{"compound": "VW3", "space_group": "Immm", "system": "-1.6% biaxial strain in the (010) plane", "method": "MS-B86bl", "density of states within about 0.2 eV of the Fermi level [states/eV per atom]": 0.400, "mean Fermi velocity [10⁵ m/s]": 7.211}
{"compound": "Ru3Al4", "space_group": "R-3m, no. 166", "method": "SevenNet-l3i5 (machine-learned potential)", "volume [Å³/atom]": 15.2}
{"compound": "CuPtAgAl", "space_group": "F-43m, no. 216", "method": "r2SCAN", "volume [Å³/atom]": 14.6}
{"compound": "Rb2BaPb2Te4", "space_group": "C2/m, no. 12", "method": "PBEsol", "mean distance from the Rb site to its 14 nearest neighbours [Å]": 4.115}
{"compound": "Ag", "space_group": "Fm-3m, no. 225", "system": "biaxially strained by +1.5% in the (111) plane", "method": "EAM (force field)", "energy relative to the unstrained cell [meV/atom]": 4.376, "mean in-plane stress, positive in tension [GPa]": 2.620}
{"compound": "BaLa2Nb2O9", "space_group": "I4/mmm, no. 139", "method": "rMS-RPBEl", "mean electron effective mass [m_e]": 0.43}
{"compound": "Li4ZrS4", "space_group": "I-42m, no. 121", "method": "r2SCAN", "volume [Å³/atom]": 22.2}
{"compound": "YScCO", "space_group": "R-3m, no. 166", "method": "SevenNet-0 (machine-learned potential)", "lowest optical phonon at the zone centre (negative if imaginary) [cm⁻¹]": 70.90}
{"compound": "Cu4In2SnSb", "space_group": "Pm", "method": "HSEsol", "density of states within about 0.2 eV of the Fermi level [states/eV per atom]": 0.273}
{"compound": "CsKCa2Sb2", "space_group": "P4mm", "method": "PBEsol", "refractive index at 193 nm": 0.904, "extinction coefficient at 193 nm": 1.109, "long-wavelength refractive index (mean over directions)": 2.527}
{"compound": "IrNi2Si4", "space_group": "R-3m, no. 166", "method": "HSE06", "lowest optical phonon at the zone centre (negative if imaginary) [cm⁻¹]": 91.82}
{"compound": "ZrRh6Au2", "space_group": "Immm, no. 71", "method": "SOGGA", "volume [Å³/atom]": 14.7}